Calculated properties

## reaction AlH(CH3)2* → AlH(CH3)* + CH3* on Al-terminated RuAl(100) precovered with 2.5 (EtCp) per nm², in-plane cell area 1.61 nm²
rev-vdW-DF2 results
remark: the barrier may be too high, as the path starts above the reactants' lowest state; the layer rearranges into a higher form than its reference, and a lower one may exist; the search may have missed a lower arrangement of the layer; the barrier may be too low, as DFT didn't follow the whole path
d_TS(Al-C), breaking bond: 3.45 angstrom
magnitude of the TS imaginary frequency with the slab atoms held fixed: 123 1/cm
net atomic Bader charges summed over the adsorbate in the transition state: -0.53 e
ZPE correction to E_a,fwd: -0.05 eV

## reaction Al(CH₃)I₂* → AlI₂* + CH₃* on Al-terminated D0₂₃-ZrAl₃(110)
rev-vdW-DF2 results
d_TS(Al-C), breaking bond: 2.52 angstrom
magnitude of the TS imaginary frequency with the slab atoms held fixed: 99 1/cm
net atomic Bader charges summed over the adsorbate in the transition state: -1.30 e
ZPE correction to E_a,fwd: -0.02 eV